Relaxed structures from a DFT study of these cases:
- a Ga vacancy with added 3 H near the interface of Al2SiO5 on GaN(0001)
- a Ga vacancy near the interface of Al2SiO5 on GaN(0001)

They can include metastable forms and reference structures, such as a clean host or a free molecule. Learned potentials proposed many of the starting structures, and made any amorphous part.

A periodic cell (Al30Ga74H7N75O76Si15, charge +2), relaxed in HSE06:
277
Lattice="11.4785 0 0 -0.4415 11.47 0 0.5053 -0.5656 23.5528" pbc="T T T"
N 8.129 5.517 0.041
N 7.284 8.602 0.01
N 3.621 0.923 0.065
N 0.5 1.659 0.09
N 2.715 3.944 0.088
N 10.321 7.826 0.071
N 1.033 10.123 0.07
N 9.421 10.862 0.097
Ga 8.499 0.703 0.538
Ga 5.425 1.461 0.523
N 4.982 6.277 0.458
Ga 3.592 7.582 0.517
Ga 7.603 3.723 0.593
Ga 4.519 4.409 0.567
Ga 9.913 5.994 0.649
Ga 6.817 6.834 0.578
Ga 5.908 9.82 0.604
Ga 2.272 2.18 0.731
Ga 10.736 2.992 0.706
Ga 1.451 5.285 0.65
Ga 0.607 8.327 0.695
Ga 8.977 9.073 0.738
Ga 2.838 10.576 0.656
Ga -0.296 11.373 0.75
Ga 4.971 6.285 2.439
N 8.501 0.681 2.508
N 5.434 1.43 2.501
N 7.624 3.738 2.547
N 2.317 2.187 2.647
N 10.72 2.975 2.633
N 4.525 4.42 2.573
N 1.457 5.289 2.593
N 9.857 6.026 2.596
N 6.817 6.816 2.587
N 3.586 7.611 2.559
N 0.58 8.328 2.619
N 5.884 9.862 2.557
N 2.785 10.622 2.6
N 8.974 9.093 2.652
N -0.315 11.37 2.663
Ga 6.746 0.174 3.205
Ga 3.677 0.93 3.241
Ga 8.938 2.46 3.214
Ga 5.866 3.21 3.219
Ga 2.772 3.99 3.246
Ga 8.077 5.516 3.238
Ga 4.11 9.346 3.225
Ga 0.559 1.69 3.29
Ga 11.179 4.761 3.254
Ga 1.896 7.053 3.274
Ga 10.296 7.81 3.264
Ga 7.191 8.581 3.255
Ga 1.03 10.106 3.28
Ga 9.381 10.889 3.254
H 5.018 6.272 4.439
N 6.748 0.168 5.163
N 3.659 0.933 5.198
N 0.56 1.688 5.227
N 8.948 2.454 5.17
N 5.866 3.212 5.162
N 2.758 3.987 5.185
N 11.179 4.752 5.194
N 8.078 5.52 5.195
N 1.881 7.054 5.21
N 10.292 7.822 5.21
N 7.189 8.584 5.203
N 4.1 9.356 5.179
N 1.014 10.11 5.227
N 9.389 10.889 5.196
N 4.977 6.283 5.446
Ga 8.503 0.678 5.833
Ga 5.425 1.438 5.833
Ga 10.713 2.971 5.819
Ga 7.618 3.725 5.811
Ga 1.464 5.266 5.849
Ga 9.861 6.028 5.814
Ga 8.962 9.103 5.831
Ga 5.859 9.859 5.83
Ga 11.596 -0.094 5.859
Ga 2.329 2.208 5.853
Ga 4.516 4.43 5.905
Ga 6.785 6.809 5.887
Ga 3.616 7.605 5.853
Ga 0.573 8.332 5.875
Ga 2.778 10.624 5.863
N 11.586 -0.098 7.82
N 8.507 0.667 7.795
N 5.418 1.4 7.787
N 2.29 2.185 7.816
N 10.714 2.973 7.774
N 7.622 3.709 7.767
N 4.49 4.347 7.761
N 1.474 5.275 7.802
N 9.922 6.025 7.756
N 6.967 6.85 7.808
N 3.546 7.677 7.757
N 0.583 8.342 7.837
N 9 9.123 7.781
N 5.855 9.851 7.786
N 2.757 10.623 7.833
H 4.355 7.123 8.121
Ga 8.179 5.472 8.344
Ga 6.735 0.16 8.416
Ga 3.641 0.934 8.421
Ga 0.531 1.685 8.417
Ga 8.959 2.453 8.39
Ga 5.816 3.22 8.383
Ga 2.796 3.99 8.416
Ga 11.208 4.743 8.398
Ga 10.293 7.82 8.406
Ga 7.24 8.659 8.421
H 5.396 5.745 8.504
Ga 1.901 7.048 8.463
Ga 4.097 9.358 8.473
Ga 0.991 10.129 8.491
Ga 9.39 10.877 8.463
N 5.869 6.625 8.759
N 8.1 5.49 10.277
N 6.701 0.179 10.388
N 3.608 0.904 10.409
N 0.48 1.684 10.389
N 8.959 2.471 10.363
N 5.796 3.231 10.355
N 2.718 3.978 10.392
N 11.186 4.762 10.365
N 1.941 7.06 10.434
N 10.299 7.799 10.357
N 7.171 8.594 10.36
N 4.087 9.284 10.428
N 9.312 10.857 10.447
N 0.933 10.152 10.511
Ga 6.619 6.733 10.593
Ga 7.588 3.741 10.809
Ga 2.25 2.186 10.911
Ga 9.823 6.029 10.884
Ga 8.453 0.71 10.982
Ga 5.365 1.433 10.954
Ga 10.702 3.01 11.002
Ga 1.454 5.286 10.996
Ga 0.564 8.312 10.994
Ga 5.854 9.845 10.999
Ga 11.467 -0.052 11.099
Ga 4.445 4.384 11.104
O 4.827 6.188 11.072
Ga 8.914 9.015 11.064
Ga 2.761 10.58 11.075
Ga 3.616 7.601 11.25
H 9.065 8.782 12.575
O 7.458 3.772 12.684
O 9.717 5.645 12.738
O 6.937 6.568 12.68
O 8.234 1.104 12.849
O 2.138 2.07 12.778
O 0.879 8.055 12.826
O 5.757 9.873 12.827
O 3.029 10.255 12.834
O 5.352 1.704 12.852
O 11.077 3.228 12.923
O 4.037 4.029 12.931
O 1.271 5.494 12.914
O 10.981 0.492 12.958
O 3.79 7.311 13.222
Al 8.023 5.323 13.313
Al 6.976 2.228 13.402
Al 11.172 4.916 13.46
Al 0.548 1.842 13.584
Al 3.743 2.077 13.644
Al 5.639 7.07 13.783
Al 2.178 6.732 13.906
Al 9.439 0.374 13.956
O 8.115 10.279 14.059
Si 0.318 8.697 14.213
Si 6.475 9.955 14.223
O 0.899 10.198 14.282
Si 2.538 10.616 14.302
Si 4.175 4.629 14.435
O 3.219 0.709 14.597
O 10.257 8.443 14.559
O 5.44 5.564 14.664
O 6.731 8.341 14.659
Al 8.621 8.824 14.947
O 8.39 5.066 14.982
O 7.088 2.409 15.075
O 4.019 3.136 15.139
O 2.903 5.459 15.094
O 11.08 5.269 15.226
O 1.092 7.554 15.159
O 0.627 1.833 15.295
O 5.909 10.871 15.385
O 9.577 0.81 15.584
O 3.138 9.88 15.61
Si 9.612 4.896 15.951
Al 1.021 0.742 16.543
Al 11.52 6.797 16.535
Si 6.597 2.484 16.551
O 9.923 3.407 16.575
O 8.61 9.282 16.559
O 5.231 1.607 16.833
Al 3.49 2.417 16.785
O 0.679 10.509 16.797
O 1.838 3.494 16.851
Al 6.104 -0.069 17.008
Al 2.76 5.059 16.95
O 9.697 6.201 16.962
O 2.667 0.897 17.235
Al 9.401 1.44 17.154
Al 11.647 3.21 17.25
O 6.655 3.899 17.244
Al 2.74 10.566 17.172
O 1.47 6.195 17.42
O 7.521 1.387 17.494
O 3.894 6.582 17.507
O 11.194 8.149 17.596
O 3.985 3.891 17.746
O 6.777 6.836 17.652
O 11.292 1.417 17.798
Si 0.45 9.471 18.021
Si 8.253 9.709 18.033
O 4.306 10.773 18.037
O 6.656 10.176 18.076
O 2.089 9.102 18.185
Al 8.472 6.726 18.265
Si 5.322 6.881 18.289
O 9.407 -0.258 18.352
Al 2.459 7.355 18.404
Al 5.528 4.035 18.555
O 11.278 4.129 18.695
O 8.519 8.393 18.936
O 9.187 2.515 18.986
O 4.853 8.189 19.118
O 8.822 5.246 19.232
Al 5.289 9.86 19.168
O 11.357 10.325 19.231
Al 10.83 0.259 19.255
Si 9.847 4.029 19.405
O 5.383 5.607 19.372
Al 7.587 1.859 19.476
O 6.186 2.88 19.672
O 2.221 6.935 20.019
O 7.27 0.348 20.279
O 10.722 0.976 20.916
O 10.316 3.729 21.017
O 5.426 9.99 20.965
Al 5.636 5.994 21.099
O 7.876 2.485 21.26
O 1.477 2.561 21.325
O 2.409 4.707 21.314
O 9.456 7.235 21.313
O 6.387 7.537 21.281
O 8.091 9.818 21.337
O 1.779 -0.374 21.358
O 4.65 2.511 21.449
O 2.976 9.062 21.377
Si 6.243 2.998 21.547
O 0.415 6.028 21.469
Si 2.425 6.339 21.495
O 0.297 8.624 21.46
Si 6.823 10.773 21.498
Al 0.551 4.211 21.61
O 6.38 4.596 21.644
O 4.103 6.687 21.602
Al 9.558 2.206 21.66
Al 8.002 8.114 21.663
Al 4.626 8.484 21.652
Al 0.876 0.996 21.789
Al 3.11 3.17 21.8
Si 10.941 7.293 21.873
Si 1.559 9.591 21.853
H 4.069 0.367 22.6
H 8.628 4.966 22.575
H 9.925 10.225 22.632
N 7.219 -0.377 23.267
N 6.376 2.651 23.403
N 2.324 6.519 23.373
N 9.509 1.929 23.492
N 11.712 4.154 23.514
N 4.671 8.772 23.532

A periodic cell (Al30Ga74H7N75O76Si15, charge +1, net moment 1 μB), relaxed in HSE06:
277
Lattice="11.4785 0 0 -0.4415 11.47 0 0.5053 -0.5656 23.5528" pbc="T T T"
N 3.59 0.926 0.03
N 0.996 10.139 0.045
N 0.471 1.666 0.062
N 2.699 3.964 0.093
N 8.078 5.554 0.082
N 10.286 7.848 0.067
N 7.241 8.605 0.051
N 9.384 10.875 0.078
Ga 8.462 0.728 0.489
Ga 5.387 1.493 0.488
Ga 7.577 3.732 0.537
Ga 3.639 7.537 0.527
Ga 10.688 3.005 0.64
Ga 4.511 4.514 0.575
Ga 1.42 5.298 0.621
Ga 9.88 6.008 0.606
Ga 6.699 6.827 0.621
Ga 5.853 9.837 0.551
Ga 2.819 10.559 0.584
Ga 2.245 2.191 0.684
Ga 0.588 8.336 0.652
Ga 8.942 9.085 0.715
Ga -0.329 11.382 0.713
N 8.475 0.691 2.478
N 5.4 1.444 2.474
N 7.605 3.74 2.509
N 3.621 7.564 2.536
N 5.853 9.887 2.52
N 2.295 2.19 2.611
N 10.694 2.981 2.591
N 4.514 4.497 2.556
N 1.429 5.296 2.575
N 9.834 6.042 2.567
N 6.73 6.813 2.587
N 0.566 8.337 2.588
N 8.956 9.105 2.634
N 2.761 10.622 2.551
N -0.34 11.38 2.634
Ga 5.842 3.224 3.141
Ga 4.951 6.289 3.146
Ga 6.721 0.191 3.159
Ga 3.649 0.926 3.186
Ga 0.531 1.702 3.24
Ga 8.916 2.469 3.164
Ga 2.746 3.995 3.172
Ga 11.147 4.767 3.204
Ga 8.058 5.522 3.159
Ga 1.883 7.062 3.213
Ga 10.279 7.819 3.221
Ga 7.164 8.606 3.18
Ga 4.087 9.349 3.153
Ga 1.009 10.118 3.228
Ga 9.356 10.903 3.214
N 6.726 0.187 5.128
N 8.928 2.468 5.127
N 5.844 3.225 5.107
N 2.738 3.986 5.137
N 8.063 5.522 5.124
N 4.961 6.286 5.138
N 7.168 8.611 5.138
N 4.083 9.359 5.126
N 3.637 0.933 5.153
N 0.541 1.697 5.19
N 11.151 4.761 5.156
N 1.871 7.059 5.165
N 10.275 7.833 5.175
N 0.997 10.122 5.183
N 9.372 10.899 5.164
Ga 7.604 3.739 5.749
Ga 4.509 4.489 5.697
Ga 6.74 6.813 5.688
Ga 3.651 7.57 5.72
Ga 11.58 -0.087 5.817
Ga 8.489 0.696 5.783
Ga 5.398 1.454 5.767
Ga 2.311 2.206 5.796
Ga 10.691 2.979 5.776
Ga 1.436 5.271 5.781
Ga 9.83 6.039 5.761
Ga 0.564 8.344 5.814
Ga 8.937 9.111 5.776
Ga 5.837 9.874 5.772
Ga 2.763 10.621 5.807
N 6.829 6.859 7.649
N 8.499 0.697 7.738
N 5.383 1.472 7.723
N 10.696 2.982 7.732
N 7.597 3.744 7.713
N 4.461 4.415 7.668
N 1.437 5.274 7.741
N 9.839 6.043 7.71
N 3.498 7.715 7.662
N 8.947 9.114 7.736
N 5.832 9.882 7.738
N 11.574 -0.092 7.786
N 2.299 2.2 7.774
N 0.573 8.361 7.777
N 2.753 10.623 7.781
H 4.641 5.373 7.943
H 5.895 6.634 7.968
Ga 6.723 0.213 8.341
Ga 8.084 5.52 8.308
Ga 3.641 0.933 8.408
Ga 0.518 1.696 8.387
Ga 8.939 2.479 8.369
Ga 5.843 3.237 8.372
Ga 2.707 3.982 8.405
Ga 11.149 4.759 8.354
Ga 1.847 7.038 8.421
Ga 10.272 7.831 8.352
Ga 7.186 8.642 8.363
Ga 9.36 10.886 8.417
Ga 4.094 9.38 8.457
Ga 0.992 10.145 8.468
H 4.748 6.281 9.55
N 8.063 5.557 10.227
N 6.709 0.237 10.265
N 8.944 2.504 10.33
N 5.806 3.281 10.312
N 11.165 4.763 10.305
N 1.893 7.059 10.342
N 10.297 7.818 10.285
N 7.136 8.58 10.294
N 3.637 0.925 10.378
N 0.498 1.7 10.351
N 2.734 4.011 10.368
N 4.069 9.306 10.395
N 9.306 10.869 10.396
N 0.974 10.18 10.477
N 4.909 6.275 10.552
Ga 5.401 1.47 10.943
Ga 2.277 2.203 10.893
Ga 7.596 3.801 10.861
Ga 9.83 6.047 10.853
Ga 6.744 6.8 10.909
Ga 0.56 8.337 10.944
Ga 5.844 9.899 10.912
Ga 11.481 -0.053 11.048
Ga 8.438 0.726 10.963
Ga 10.697 3.013 10.979
Ga 1.421 5.305 10.986
Ga 8.912 9.033 10.996
Ga 4.479 4.466 11.104
Ga 2.802 10.608 11.118
Ga 3.582 7.582 11.208
H 9.015 8.657 12.476
O 6.003 10.36 12.617
O 2.229 2.091 12.748
O 7.562 3.836 12.704
O 9.789 5.673 12.69
O 6.849 6.412 12.684
O 0.906 8.195 12.739
O 8.343 1.093 12.828
O 5.449 1.834 12.795
O 11.081 0.384 12.896
O 11.103 3.162 12.877
O 4.138 4.158 12.948
O 1.176 5.449 12.88
O 3.285 10.419 12.877
O 3.527 7.114 12.961
Al 7.109 2.267 13.422
Al 0.61 1.781 13.522
Al 11.121 4.83 13.504
Al 8.198 5.433 13.514
Al 3.856 2.224 13.62
Al 9.5 0.189 13.885
Al 2.147 6.611 13.855
O 8.141 10.094 14.001
Si 6.457 10.081 14.1
Si 0.535 8.809 14.18
Al 6.359 7.038 14.296
O 1.333 10.18 14.449
Si 2.865 10.773 14.378
Si 4.282 4.743 14.485
O 10.482 8.885 14.483
O 3.449 0.871 14.631
O 8.131 7.028 14.622
O 5.954 8.647 14.611
O 5.564 5.59 14.841
O 8.795 4.472 14.86
Al 8.828 8.634 14.855
O 7.106 2.409 15.09
O 2.956 5.489 15.136
O 1.135 7.526 15.075
O 6.484 -0.287 15.169
O 0.787 1.728 15.191
O 4.095 3.229 15.154
O 11.204 5.245 15.275
O 9.72 0.766 15.458
O 3.558 10.271 15.836
Si 9.777 4.755 16.037
O 8.599 9.241 16.416
Al 0.093 6.758 16.45
Al 1.083 0.843 16.58
Si 6.682 2.437 16.589
Al 5.617 -0.378 16.655
Al 3.65 2.402 16.781
O 5.32 1.516 16.852
O 10.11 3.375 16.867
O 0.778 10.596 16.882
Al 9.497 1.348 17.014
O 1.772 3.509 16.999
Al 2.774 5.039 17.007
O 9.7 6.114 16.956
O 6.603 3.888 17.231
O 2.707 0.984 17.303
O 1.463 6.191 17.43
O 11.161 8.168 17.391
Al 2.662 10.638 17.384
O 7.789 1.616 17.538
Al 11.709 3.242 17.718
O 3.889 6.604 17.712
O 4.013 3.886 17.768
O 6.707 6.777 17.75
Si 8.144 9.702 17.836
O 6.534 10.136 17.773
O 11.309 1.391 17.881
Si 0.399 9.435 17.967
O 9.374 -0.282 18.228
Al 8.43 6.734 18.233
O 2.027 9.059 18.187
O 4.214 10.799 18.208
Si 5.318 6.896 18.539
Al 2.415 7.333 18.458
Al 5.569 4.085 18.61
O 8.448 8.443 18.817
O 11.318 4.102 19.174
Al 5.439 10.06 19.22
O 11.252 10.201 19.206
Al 10.755 0.15 19.254
O 8.834 5.311 19.271
O 4.964 8.302 19.286
Al 7.543 1.728 19.399
O 9.166 2.546 19.468
O 5.38 5.584 19.565
O 6.203 2.818 19.651
Si 9.763 4.092 19.669
O 7.099 0.08 19.976
O 2.073 6.966 20.06
O 10.689 0.903 20.902
O 5.353 10.021 21.081
O 1.746 -0.372 21.311
O 1.422 2.57 21.316
O 10.125 3.821 21.297
O 2.327 4.727 21.319
O 9.395 7.302 21.31
O 7.664 1.977 21.352
O 4.612 2.62 21.423
O 6.354 7.492 21.358
O 2.93 9.044 21.376
O 8.039 9.845 21.351
Al 9.439 2.146 21.529
Si 6.242 2.936 21.516
O 6.693 4.479 21.512
Al 5.665 5.873 21.514
O 0.301 6.032 21.484
Si 2.412 6.356 21.503
O 4.049 6.678 21.518
Al 4.609 8.434 21.529
O 0.235 8.65 21.462
Si 6.758 10.795 21.478
Al 0.466 4.233 21.575
Al 7.932 8.131 21.701
Al 0.834 0.993 21.758
Al 3.053 3.208 21.798
Si 1.522 9.593 21.822
Si 10.88 7.318 21.864
H 4.043 0.364 22.564
H 8.544 5.003 22.616
H 9.894 10.231 22.614
N 7.182 -0.343 23.252
N 9.47 1.933 23.428
N 6.318 2.69 23.424
N 2.316 6.524 23.378
N 11.694 4.171 23.517
N 5.477 5.716 23.543
N 4.632 8.741 23.5

A periodic cell (Al30Ga74H7N75O76Si15), relaxed in HSE06:
277
Lattice="11.4785 0 0 -0.4415 11.47 0 0.5053 -0.5656 23.5528" pbc="T T T"
N 3.589 0.934 0.035
N 0.996 10.144 0.045
N 0.472 1.67 0.063
N 2.699 3.97 0.091
N 8.077 5.557 0.081
N 10.285 7.853 0.068
N 7.239 8.61 0.052
N 9.383 10.879 0.079
Ga 8.46 0.731 0.497
Ga 5.386 1.501 0.5
Ga 7.575 3.736 0.546
Ga 3.639 7.541 0.538
Ga 10.688 3.008 0.648
Ga 4.511 4.52 0.583
Ga 1.423 5.301 0.632
Ga 9.878 6.012 0.613
Ga 6.697 6.83 0.628
Ga 5.85 9.842 0.559
Ga 2.818 10.566 0.593
Ga 2.247 2.201 0.696
Ga 0.587 8.34 0.656
Ga 8.94 9.09 0.721
Ga -0.33 11.388 0.72
N 8.473 0.695 2.479
N 5.399 1.456 2.48
N 7.601 3.743 2.511
N 4.515 4.506 2.549
N 3.618 7.57 2.534
N 5.85 9.893 2.522
N 2.297 2.203 2.618
N 10.693 2.985 2.593
N 1.432 5.3 2.579
N 9.835 6.046 2.567
N 6.729 6.816 2.584
N 0.563 8.344 2.587
N 8.953 9.11 2.635
N 2.759 10.631 2.554
N -0.342 11.388 2.636
Ga 6.716 0.199 3.17
Ga 3.648 0.937 3.201
Ga 8.913 2.474 3.173
Ga 5.835 3.24 3.17
Ga 2.76 4.007 3.203
Ga 11.15 4.771 3.212
Ga 8.056 5.525 3.167
Ga 4.948 6.292 3.168
Ga 1.881 7.067 3.221
Ga 10.276 7.823 3.227
Ga 7.16 8.607 3.189
Ga 4.082 9.354 3.164
Ga 1.007 10.125 3.235
Ga 9.354 10.907 3.223
Ga 0.535 1.71 3.253
N 6.721 0.193 5.132
N 8.928 2.468 5.13
N 5.837 3.247 5.122
N 8.065 5.522 5.12
N 4.954 6.308 5.127
N 7.163 8.613 5.14
N 4.073 9.37 5.128
N 3.636 0.945 5.159
N 0.546 1.705 5.197
N 2.754 4.005 5.153
N 11.152 4.763 5.157
N 1.861 7.069 5.163
N 10.269 7.836 5.175
N 0.993 10.13 5.183
N 9.37 10.9 5.169
Ga 6.73 6.808 5.695
Ga 3.637 7.583 5.734
Ga 11.579 -0.079 5.826
Ga 8.484 0.697 5.79
Ga 5.396 1.476 5.786
Ga 2.321 2.23 5.819
Ga 10.691 2.982 5.784
Ga 7.598 3.74 5.762
Ga 4.519 4.532 5.835
Ga 1.442 5.275 5.792
Ga 9.829 6.038 5.766
Ga 0.556 8.351 5.818
Ga 8.929 9.11 5.785
Ga 5.83 9.877 5.777
Ga 2.76 10.635 5.815
N 6.829 6.814 7.646
N 8.496 0.684 7.741
N 5.391 1.469 7.733
N 10.695 2.975 7.736
N 7.606 3.729 7.718
N 4.515 4.544 7.738
N 1.441 5.276 7.742
N 9.855 6.036 7.712
N 3.558 7.631 7.684
N 8.923 9.097 7.742
N 5.822 9.867 7.738
N 11.566 -0.091 7.791
N 2.303 2.215 7.787
N 0.554 8.369 7.774
N 2.751 10.619 7.783
H 5.938 6.399 7.916
H 4.167 6.857 7.942
Ga 6.713 0.205 8.341
Ga 8.101 5.501 8.3
Ga 3.644 0.939 8.399
Ga 0.53 1.703 8.387
Ga 8.933 2.47 8.368
Ga 5.791 3.302 8.355
Ga 2.813 4.037 8.383
Ga 11.169 4.75 8.351
Ga 1.843 7.054 8.388
Ga 10.266 7.827 8.352
Ga 7.152 8.598 8.358
Ga 4.074 9.347 8.432
Ga 9.351 10.871 8.416
Ga 0.989 10.146 8.464
H 4.809 6.086 9.528
N 8.071 5.539 10.225
N 6.708 0.214 10.269
N 8.947 2.486 10.332
N 5.812 3.257 10.32
N 11.168 4.751 10.306
N 1.888 7.053 10.321
N 10.297 7.808 10.289
N 7.13 8.555 10.291
N 3.637 0.912 10.376
N 0.498 1.688 10.354
N 2.739 4 10.373
N 4.063 9.288 10.381
N 9.304 10.853 10.398
N 4.919 6.232 10.531
N 0.972 10.17 10.478
Ga 9.833 6.034 10.847
Ga 5.402 1.459 10.931
Ga 2.281 2.199 10.879
Ga 7.593 3.783 10.851
Ga 6.737 6.77 10.896
Ga 0.566 8.325 10.935
Ga 5.838 9.877 10.898
Ga 11.48 -0.064 11.04
Ga 8.436 0.711 10.957
Ga 10.699 3.002 10.972
Ga 1.432 5.293 10.96
Ga 8.904 9.015 10.99
Ga 4.485 4.44 11.102
Ga 2.806 10.596 11.105
Ga 3.595 7.543 11.156
H 9.001 8.647 12.476
O 6 10.313 12.613
O 2.231 2.077 12.745
O 7.569 3.825 12.701
O 9.793 5.664 12.692
O 6.857 6.406 12.682
O 0.92 8.184 12.739
O 8.336 1.079 12.828
O 5.447 1.815 12.798
O 11.079 0.375 12.896
O 11.105 3.154 12.879
O 1.184 5.447 12.866
O 3.538 7.101 12.927
O 3.285 10.435 12.874
O 4.141 4.137 12.955
Al 7.104 2.258 13.414
Al 0.613 1.772 13.512
Al 11.136 4.825 13.487
Al 8.2 5.421 13.503
Al 3.857 2.223 13.614
Al 2.152 6.621 13.822
Al 9.498 0.185 13.879
O 8.141 10.09 14.004
Si 6.457 10.066 14.097
Si 0.542 8.804 14.175
Al 6.366 7.03 14.289
O 1.336 10.177 14.448
Si 2.865 10.78 14.374
Si 4.281 4.739 14.48
O 10.489 8.876 14.482
O 3.446 0.876 14.644
O 8.138 7.024 14.621
O 5.963 8.636 14.633
O 5.561 5.589 14.84
Al 8.832 8.63 14.848
O 8.769 4.473 14.872
O 7.105 2.399 15.086
O 2.955 5.491 15.125
O 1.145 7.521 15.07
O 6.479 -0.296 15.16
O 0.781 1.717 15.185
O 4.095 3.228 15.16
O 11.198 5.24 15.264
O 9.715 0.758 15.456
O 3.557 10.27 15.833
Si 9.773 4.753 16.028
Al 0.098 6.752 16.437
O 8.613 9.237 16.413
Al 5.617 -0.384 16.646
Al 1.084 0.837 16.574
Si 6.68 2.432 16.584
Al 3.65 2.394 16.771
O 5.32 1.508 16.85
O 10.107 3.368 16.854
O 0.78 10.59 16.88
Al 9.496 1.353 17.007
O 1.769 3.505 16.983
Al 2.774 5.033 16.99
O 9.705 6.108 16.955
O 6.594 3.882 17.228
O 2.705 0.98 17.307
O 1.465 6.184 17.424
O 11.168 8.159 17.388
Al 2.663 10.633 17.381
O 7.789 1.616 17.536
Al 11.707 3.239 17.702
O 3.891 6.601 17.707
O 6.712 6.77 17.748
O 4.005 3.878 17.768
Si 8.149 9.7 17.83
O 6.54 10.134 17.768
O 11.31 1.388 17.875
Si 0.401 9.429 17.964
O 9.375 -0.283 18.228
Al 8.435 6.731 18.228
O 2.03 9.053 18.185
O 4.217 10.793 18.204
Si 5.321 6.892 18.534
Al 2.415 7.325 18.455
Al 5.561 4.08 18.608
O 8.451 8.441 18.812
Al 10.757 0.15 19.25
O 11.317 4.102 19.154
Al 5.444 10.056 19.216
O 11.252 10.198 19.2
O 8.838 5.31 19.272
O 4.971 8.301 19.274
Al 7.543 1.73 19.398
O 9.168 2.545 19.462
O 6.202 2.817 19.649
O 5.379 5.582 19.56
Si 9.769 4.09 19.663
O 7.097 0.082 19.976
O 2.07 6.964 20.058
O 10.692 0.904 20.899
O 5.352 10.02 21.076
O 1.743 -0.37 21.309
O 7.667 1.982 21.348
O 1.422 2.574 21.318
O 10.134 3.818 21.289
O 2.325 4.731 21.321
O 9.393 7.31 21.31
O 8.035 9.848 21.349
O 4.611 2.627 21.419
O 6.352 7.496 21.357
O 2.927 9.044 21.374
Al 9.441 2.147 21.532
Si 6.243 2.939 21.52
O 6.694 4.482 21.507
Al 5.666 5.876 21.519
O 0.292 6.032 21.482
Si 2.415 6.36 21.504
O 4.05 6.683 21.511
Al 4.607 8.438 21.541
O 0.236 8.652 21.462
Si 6.754 10.798 21.48
Al 0.467 4.237 21.59
Al 7.929 8.135 21.707
Al 0.836 0.996 21.761
Al 3.053 3.213 21.802
Si 1.521 9.596 21.825
Si 10.878 7.321 21.867
H 4.043 0.373 22.569
H 8.542 5.005 22.616
H 9.894 10.236 22.615
N 7.179 -0.338 23.252
N 9.471 1.937 23.428
N 6.317 2.695 23.419
N 2.316 6.529 23.376
N 11.694 4.175 23.522
N 5.476 5.722 23.537
N 4.63 8.747 23.501
